Computed values

compound  space group  method  result
La<sub>4</sub>Mo<sub>3</sub>O<sub>12</sub> (lanthanum molybdenum oxide)  P-1, no. 2  r2SCAN+U  shear modulus G 72 GPa; Young's modulus 187 GPa
CsNaLiSb (cesium sodium lithium antimonide)  P-3m1, no. 164  r2SCAN+rVV10  formation energy -0.59 eV atom⁻¹